With PBEsol, we obtain for B$_4$C$_2$HgSi$_2$Zn (space group Pm) an average distance between Hg and its 2 nearest neighbours of 2.185 angstrom and an average distance between Zn and its 2 nearest neighbours of 1.985 angstrom.